{"compound": "P_S in freestanding 1L WS2 (2H phase, biaxial strain ε = +2%)", "method": "DFT-HSE06", "remark": "such values missed their lab check", "trap level Et − Ev (0/-1) [eV]": 0.63, "trap depth Ec − Et (0/-1) [eV]": 1.24, "defect level ε(0/-1) with respect to the vacuum level [eV]": -5.39}
{"compound": "m-HfO2", "system": "O vacancy adjacent to a Ti substitutional on Hf, O site type: 4 × Hf at mean 2.20 Å, spin polarization 1 μB at q = -1 and 2 μB at q = -2", "method": "DFT-r2SCAN", "remark": "this method missed its lab check", "trap level Et − Ev (-1/-2) [eV]": 4.33, "trap depth Ec − Et (-1/-2) [eV]": 0.26}
{"compound": "interstitial Al in amorphous GeSe2", "system": "ensemble mean over amorphous models, lowest-energy site in each", "method": "HSE06 on r²SCAN geometries", "remark": "not checked against measurements; a learned potential made the glass; the guest binds to a flaw of the glass in some cells; a charge between them is left out, as it didn't stay on the guest; inside a band", "trap level Et − Ev (+3/+1) [eV]": -0.18}
{"compound": "HfZrO4", "space_group": "Pc", "system": "Sc on Hf's site next to interstitial H, net spin 0 μB at charge 0 and 1 μB at charge -1", "method": "HISS", "remark": "one charge is never the lowest (negative U); the host itself traps this carrier about as well; this method missed its lab check", "trap level Et − Ev (0/-1) [eV]": 6.17, "trap depth Ec − Et (0/-1) [eV]": 0.32}
{"compound": "rutile SnO2", "space_group": "P42/mnm", "system": "Au on Sn's site, in its lowest form at each charge", "method": "DD-r²SCAN", "remark": "the spin is unsure; not checked against measurements", "trap level Et − Ev (0/-1) [eV]": 3.08, "linear pressure coefficient of ε(0/-1) − E_VBM [meV/GPa]": 35, "pressure coefficient of EC − ε(0/-1) [meV/GPa]": 18}
{"compound": "2H-MoTe2", "space_group": "P63/mmc, No. 194", "system": "Pt substitutional on Mo", "method": "r²SCAN+rVV10 with HSE06 band edges", "remark": "spin-orbit coupling matters here, and is left out; less sure for a partly filled d or f shell", "trap level Et − Ev (+1/0) [eV]": 0.49, "trap depth Ec − Et (+1/0) [eV]": 0.70, "trap level Et − Ev (0/-1) [eV]": 0.80, "trap depth Ec − Et (0/-1) [eV]": 0.39}
{"compound": "substitutional Fe on the Pd site in a freestanding pentagonal PdSe2 monolayer", "method": "rev-vdW-DF2", "remark": "such values missed their lab check", "trap level Et − Ev (+1/0) [eV]": -0.17, "trap depth Ec − Et (+1/0) [eV]": 1.56, "defect level ε(+1/0) with respect to the vacuum level [eV]": -5.77, "trap level Et − Ev (0/-1) [eV]": 1.33, "trap depth Ec − Et (0/-1) [eV]": 0.06, "defect level ε(0/-1) with respect to the vacuum level [eV]": -4.27}
{"compound": "MgZn3Se4", "space_group": "P-43m", "system": "Mo on Mg's site, an ordered alloy", "method": "DD-RSH-CAM", "remark": "less sure for a partly filled d or f shell", "trap level Et − Ev (+2/+1) [eV]": 1.19, "trap depth Ec − Et (+2/+1) [eV]": 2.18, "trap level Et − Ev (+1/0) [eV]": 1.90, "trap depth Ec − Et (+1/0) [eV]": 1.47, "trap level Et − Ev (0/-1) [eV]": 2.95, "trap depth Ec − Et (0/-1) [eV]": 0.42}
{"compound": "alpha-quartz SiO2", "space_group": "P3221", "system": "Mg on Si's site next to P on Si's site, net spin 1 μB at charge +2 and 0 μB at charge +1", "method": "DD-r²SCAN", "remark": "it has rearranged away from the named sites", "trap level Et − Ev (+2/+1) [eV]": 2.41, "trap depth Ec − Et (+2/+1) [eV]": 8.17}
{"compound": "wurtzite BeO", "system": "B substitutional on Be adjacent to a B substitutional on Be, global-minimum configuration found for each charge state", "method": "DD-r²SCAN", "remark": "the pair may not be bound; its two charges lie on unlike sites or axes; not checked against measurements", "trap level Et − Ev (+2/0) [eV]": 7.37, "linear pressure coefficient of ε(+2/0) − E_VBM [meV/GPa]": 18, "pressure coefficient of EC − ε(+2/0) [meV/GPa]": 32}
{"compound": "diamond (C)", "system": "Si on a lattice site adjacent to Mg on a lattice site, global-minimum configuration found for each charge state", "method": "DFT-r2SCAN", "trap level Et − Ev (0/-1) [eV]": 3.60, "linear pressure coefficient of ε(0/-1) − E_VBM [meV/GPa]": 9, "pressure coefficient of EC − ε(0/-1) [meV/GPa]": -4}
{"compound": "adatom of H on free-standing monolayer WSe2 (2H) under 2% biaxial compression", "method": "r²SCAN+rVV10 + spin-orbit coupling", "remark": "the same atoms are lower as another defect; such values missed their lab check", "trap level Et − Ev (+1/0) [eV]": 0.39, "trap depth Ec − Et (+1/0) [eV]": 1.04, "defect level ε(+1/0) with respect to the vacuum level [eV]": -4.64, "trap level Et − Ev (0/-1) [eV]": 1.22, "trap depth Ec − Et (0/-1) [eV]": 0.20, "defect level ε(0/-1) with respect to the vacuum level [eV]": -3.81}
{"compound": "interstitial Ti in amorphous Si4O5N2", "system": "ensemble mean over amorphous models, lowest-energy site in each", "method": "r²SCAN+rVV10 on r²SCAN geometries", "remark": "not checked against measurements; a learned potential made the glass", "trap level Et − Ev (+1/0) [eV]": 2.01}
{"compound": "θ-Al2O3", "space_group": "C2/m", "system": "vacancy of O, on the O site with 3 Al neighbours at a mean 1.83 Å, net spin 1 μB at charge +1 and 0 μB at charge 0, in a metastable form at charge 0", "method": "DFT-HSE06", "remark": "one charge is never the lowest (negative U)", "trap level Et − Ev (+1/0) [eV]": 3.32, "trap depth Ec − Et (+1/0) [eV]": 3.25}
{"compound": "4H-SiC", "space_group": "P63mc", "system": "B on Si's site next to Mg on Si's site, on the quasi-cubic site of Si and the quasi-cubic site of Si, net spin 2 μB at charge -1 and 1 μB at charge -2", "method": "HISS", "remark": "the spin is unsure; this method missed its lab check", "trap level Et − Ev (-1/-2) [eV]": 1.30, "trap depth Ec − Et (-1/-2) [eV]": 2.38}
{"compound": "zinc-blende ZnTe", "system": "Bi substitutional on Zn, global-minimum configuration found for each charge state", "method": "DFT-r2SCAN", "remark": "not checked against measurements", "trap level Et − Ev (+1/0) [eV]": 1.27, "linear pressure coefficient of ε(+1/0) − E_VBM [meV/GPa]": -27, "pressure coefficient of EC − ε(+1/0) [meV/GPa]": 128}
{"compound": "m-ZrO2", "system": "Zn substitutional on Zr, net magnetization 1 μB (q = -1), 0 μB (q = -2)", "method": "DFT-HSE06", "remark": "one charge is never the lowest (negative U)", "trap level Et − Ev (-1/-2) [eV]": 1.05, "trap depth Ec − Et (-1/-2) [eV]": 4.24}
{"compound": "Si on Ge's site in free-standing monolayer GeSe (puckered)", "method": "r²SCAN+rVV10", "remark": "an unsure charge correction; such values missed their lab check", "trap level Et − Ev (+2/+1) [eV]": -0.61, "trap depth Ec − Et (+2/+1) [eV]": 2.22, "defect level ε(+2/+1) with respect to the vacuum level [eV]": -5.60, "trap level Et − Ev (0/-2) [eV]": 1.72, "trap depth Ec − Et (0/-2) [eV]": -0.11, "defect level ε(0/-2) with respect to the vacuum level [eV]": -3.27}
{"compound": "orthorhombic PbZrO3", "system": "Co substitutional on Pb, at the 4g position with 4 O nearest neighbors at 2.50 Å on average", "method": "r²SCAN with HSE06 band edges", "remark": "less sure for a partly filled d or f shell; the host's gap is unsure; this method missed its lab check", "trap level Et − Ev (+3/+1) [eV]": 0.53, "trap depth Ec − Et (+3/+1) [eV]": 3.33, "trap level Et − Ev (+1/0) [eV]": 1.60, "trap depth Ec − Et (+1/0) [eV]": 2.26, "trap level Et − Ev (0/-1) [eV]": 2.37, "trap depth Ec − Et (0/-1) [eV]": 1.48}
{"compound": "diamond cubic Si", "space_group": "Fd-3m, No. 227", "system": "O interstitial adjacent to In on a lattice site, net magnetization 0 μB (q = +1), 1 μB (q = 0)", "method": "DD-r²SCAN", "trap level Et − Ev (+1/0) [eV]": 0.06, "trap depth Ec − Et (+1/0) [eV]": 1.09}
{"compound": "tetragonal BaTiO3", "space_group": "P4mm, No. 99", "system": "Ca substitutional on Ti", "method": "DD-RSH-CAM", "remark": "the perfect host is probably unstable at 0 K; a charge may not be stable", "trap level Et − Ev (-1/-2) [eV]": 1.07, "trap depth Ec − Et (-1/-2) [eV]": 3.24}
{"compound": "amorphous silicon oxycarbide with 9% C and without H, containing one interstitial Sn atom", "system": "ensemble mean over amorphous models, lowest-energy site in each", "method": "PBEsol on r²SCAN geometries", "remark": "not checked against measurements; the glass is a bond-switching model", "trap level Et − Ev (+2/0) [eV]": 1.85}
{"compound": "2H-MoSe2", "space_group": "P63/mmc", "system": "Bi on Mo's site", "method": "G0W0@r²SCAN + r²SCAN+rVV10 relaxation energies", "remark": "not converged with the cell's size; spin-orbit coupling matters here, and is left out; not checked against measurements", "trap level Et − Ev (0/-1) [eV]": 0.47}
{"compound": "MgO", "space_group": "Fm-3m, No. 225", "system": "C substitutional on O, net magnetization 0 μB (q = +6), 1 μB (q = +5)", "method": "DFT-HSE06", "remark": "it has rearranged away from the named sites; one charge is never the lowest (negative U); an unsure charge correction", "trap level Et − Ev (+6/+5) [eV]": 0.06, "trap depth Ec − Et (+6/+5) [eV]": 6.48}